formula	symmetry	case	theory	result
ordered Ge0.125Si0.875	Cm	-2.4% biaxial strain in the (001) plane, other dimensions held	PBEsol	calculated E_gap 0.22 eV
Hf3Ru2Ni	P4/mmm	-	PBEsol	calculated E_gap 0.00 eV
Ga4AlP2Bi2Sb	Cm	-	PET-MAD-S 1.6 (machine-learned potential)	formation energy per atom -0.21 eV atom⁻¹
MgDy2Co2	Immm	at 1.5 GPa	PBEsol	length of lattice vector a 4.141 Å; cell parameter along the b axis 5.515 Å; lattice parameter c 7.963 Å; volumetric mass density 8.532 g/cm^3; average distance from each atom to its closest neighbor 2.566 Å; ⟨dNN⟩ (Dy site, 15-fold coordination) 3.148 Å
Ca2AuO2Cl	R-3m	on the lattice of Ca2AuO2Br	r2SCAN	calculated E_gap 3.40 eV
ordered Mg0.8Zn0.2Se	R3m	-	HISS	calculated Eg^dir 3.460 eV; hole effective mass (harmonic mean over directions) 0.536 m₀; VRH shear modulus G 19.82 GPa; polycrystalline Young's modulus (Hill) 52.93 GPa; elastic constant C11 85.81 GPa; elastic constant C12 39.61 GPa
VTiCN	R3m	at 7.5 GPa	PET-OMat-S (machine-learned potential)	lowest zone-center optical phonon frequency (negative if imaginary) 171.8 cm^-1
Lu3ScB8	P6/mmm	+2% biaxial strain in the (11-20) plane, other dimensions held	HSE06	calculated E_gap 0.00 eV
KAgBr2	P4/nmm	-	HSE06	calculated Eg^dir 3.432 eV
BaSr2Sb2	P-3m1	-	PBEsol	lowest zone-center optical phonon frequency (negative if imaginary) 71.52 cm^-1
AgZn2I5	P1	at 4.5 GPa	PBEsol	lowest zone-center optical phonon frequency (negative if imaginary) 33.46 cm^-1; average high-frequency dielectric constant 6.449; polarization-averaged long-wavelength refractive index 2.539
ScSe2	C2/m	-	HSE03	volume 21.4 Å³/atom